Computed values

## CeGeMn (No. 129)
r2SCAN results
energy of formation: -0.6 eV per atom

## CdGaON (Pca21)
r2SCAN+rVV10 results
volume: 13 Å³ per atom

## BaInNbO₆Sr (No. 216)
r2SCAN+rVV10 results
bulk modulus: 164 GPa

## B₂Fe₂Ta (No. 26)
r2SCAN results
bulk modulus: 249 GPa

## Ca₃Fe₄O₂₄V₆ (No. 2), (001)-oriented surface
r2SCAN+U results
surface energy: 0.5 J/m²

## Ag2NiAlF7 (Imma)
r2SCAN+U results
largest atomic moment: 1.76 μB
magnetisation: 0.00 T
lead of parallel spins over the best other order: -5 meV per magnetic atom
experimental value: saturation moment per atom 0.00755 μB (spontaneous moment, extrapolated to 0 K, magnetisation)

## scandium tellurate (No. 150)
r2SCAN+rVV10 results
density: 4.92 g/cm³
energy above competing phases: -72 meV/atom
cohesive energy: 5.88 eV/atom

## CGe₇O₃₂Sr₁₆ (No. 1), without spin polarization
r2SCANh results
calculated band gap: 4.2 eV

## CdMg₂O₃ (No. 71)
DD-RSH-CAM with spin-orbit coupling results
calculated band gap: 4.6 eV

## D03 Ta₃W, Al in dilute solid solution
r2SCAN results
heat of solution of Al: -0.52 eV
heat of solution of Al at saturation: 0.39 eV
change of volume by one atom of Al: -2.1 Å³

## Ag₂SiTe₃ (No. 44)
HSE06 results
calculated band gap: 0.0 eV

## OsV₂W (No. 225), (221)-oriented surface
r2SCAN results
surface energy: 3.6 J/m²

## Ba5Ga6O14 (Cmc21), (111) surface
r2SCAN results
remark: with the H2O split
adsorption energy of H2O on a metal or metalloid ion: -1.66 eV
adsorption energy of CO on a metal or metalloid ion less that of H2O: 1.39 eV

## BReTi (No. 63)
r2SCAN+rVV10 results
net moment: 0.0 μB per atom

## Cd₅STe₄ (No. 160)
r2SCAN results
shear modulus: 14 GPa
Young's modulus: 39 GPa

## GeMg₂Pt₅ (No. 55), (031)-oriented surface
r2SCAN results
surface energy: 1.6 J/m²

## η-AuSn₄ (No. 68)
r2SCAN results
surface energy of the lowest termination of the easiest face: 0.39 J/m²
work function of the lowest termination of the easiest face: 4.07 eV

## Ba₆Fe₄La₂O₁₅ (No. 9)
r2SCAN+U results
shear modulus: 42 GPa
Young's modulus: 109 GPa

## Fe3Ni3B2 (P21)
r2SCAN results
volume: 10 Å³ per atom

## InMo3S3 (P63/m)
r2SCAN+rVV10 results
elongation of the equilibrium shape: 4.62
flatness of the equilibrium shape: 1
mean surface energy of the equilibrium shape: 0.40 J/m²
formation energy of a 5 nm particle: -0.522 eV per atom
sphericity of the equilibrium shape: 0.73

## GePdS₃ (No. 12), Sb at the Ge position
r2SCAN+rVV10, against HSE06's band edges results
defect's donor level, below the conduction-band bottom: 0.92 eV
defect's acceptor level, above the valence-band top: 1.80 eV
defect's deepest level, from the nearer band edge: 0.92 eV

## KNb3S6 (P-6m2)
r2SCAN results
remark: the magnetic order is undecided
largest atomic moment: 0.46 μB
magnetisation: 0.05 T
size of the spin polarisation at Fermi level: 34 %
lead of parallel spins over the best other order: 0.0 meV per magnetic atom

## CrTi₅ (No. 65)
r2SCAN results
shear modulus: 40 GPa
Young's modulus: 106 GPa

## Er3As2Te (P-3m1)
r2SCAN+rVV10 results
remark: 4f moments left out
net moment: 0.0 μB per atom